DFT results

* M-phase (P21/c) ZrO₂ (1̄11) film with 6 layers of metal ions and vacuum on both sides, 2×1 lateral cell (89 Å²), no adsorbates, 1 substitutional Si at Zr sites, dopants in cation layer 1 from the surface: r2SCAN on r2SCAN+rVV10 geometries (remark: the same calculation in r2SCAN+rVV10 missed its lab check) energy of segregation from the middle of the slab (negative if exothermic) -1.305 eV per Si